Calculated properties

Compound	Space group	System	Theory	Remark	Result
Ni2Al3	P-3m1	vacancy-mediated La diffusion, substitutional on the Ni site, paired with V_Ni	RPBE on r2SCAN geometries	not checked against measurements; an upper bound; activation energies built on it missed their lab check	Em in the (001) plane 2.84 eV; upper limit on the migration energy for diffusion in all three dimensions 3.34 eV
H2O(ads) → OH(ads) + H(ads) on RhSi(011) (MnP structure, b < a < c), Si termination, Si precoverage 12.6 nm⁻²	-	A = 1.58 nm²	rev-vdW-DF2	this method missed its lab check on clean surfaces' barriers; the surface itself rearranges; the layer rearranges into a higher form than its reference, and a lower one may exist; the search may have missed a lower arrangement of the layer	activation energy from the adsorbed reactant 0.17 eV; Ea,rev (from separately adsorbed products) 1.23 eV; TS energy vs. gas-phase reactant -0.28 eV; ETS(covered) − ETS(clean), both relative to the gas phase 0.08 eV
gaseous ZnCl(StBu)	-	name: (tert-butanethiolato)chlorozinc	binary-encounter-Bethe (BEB) theory on G0W0 levels//ωB97X-D3(BJ)	not checked against measurements	total ionisation cross section σ_ion for 70 eV electrons 21.4 Å²; total ionisation cross section σ_ion for 100 eV electrons 20.7 Å²; total ionisation cross section σ_ion for 200 eV electrons 16.6 Å²; total ionisation cross section σ_ion for 500 eV electrons 9.96 Å²; total ionisation cross section σ_ion for 1000 eV electrons 6.14 Å²
2D PbGeSSe sheet with the SnS prototype structure, Ge and S on the upper face and Pb and Se on the lower face	-	relaxed from a polar initial structure	HSE06 on r2SCAN+rVV10 geometries	not checked against measurements; another form is lower than the polar one	minus the ionization energy referenced to the upper vacuum level, with the VBM 0.80 of the way from Γ toward X -5.695 eV; E_CBM at Y w.r.t. the vacuum above the top surface -4.097 eV
bare TiN(100) modified by 2:1 O-for-N replacement (2.8/nm²)	-	recoil ejection of O from the surface, single trajectory, topmost O bonded to 1 surface Ti atom and given 8.519 eV of kinetic energy along the outward normal, 0.71 nm² supercell, T = 0 K	r2SCAN molecular dynamics	-	pull-back force on O at 5.66 fs 6.74 eV/Å; pull-back force on O at 12.96 fs 3.07 eV/Å; pull-back force on O at 20.58 fs 2.03 eV/Å; pull-back force on O at 31.89 fs 1.22 eV/Å; pull-back force on O at 45.88 fs 0.51 eV/Å; pull-back force on O at 59.19 fs 0.24 eV/Å
t-ZrO2:Ca (P42/nmc) with 6.25% Ca on the cation sublattice and 3.12% charge-compensating V_O on the O sublattice	-	coherent with the (111) plane of the polar phase at 0% biaxial strain, in its own most stable orientation, one SQS supercell (Zr30Ca2O62)	r2SCAN+rVV10	-	Ca effective coordination number 7.2; mean Ca bond length 2.373 Å; Zr effective coordination number 6.7; mean Zr bond length 2.153 Å; O effective coordination number 3.4; mean O bond length 2.161 Å
MoO2I2 adsorbed on Mo(110) precovered with 7.1 CH3 per nm²	-	1.12 nm² cell	RPBE//rev-vdW-DF2	the same calculation in rev-vdW-DF2 missed its lab check on clean surfaces; it may split as it lands	change in adsorption energy relative to the clean surface (positive = weaker binding) 3.49 eV
near-interface As vacancy at Al2O3 on As-terminated GaAs(001)	-	d = 0.7 Å from interface 1 on the GaAs side, upper GaAs (001) face with As termination contacting Al2O3, 2×Al + 2×Ga coordination	HISS	one site in one model; includes a wider rearrangement of the stack; the defect moves or rebonds away from this site; the carrier is trapped on other atoms nearby; the same calculation in HSE06 missed its lab check	effective correlation energy U (negative for negative-U behavior), charge state -1 1.31 eV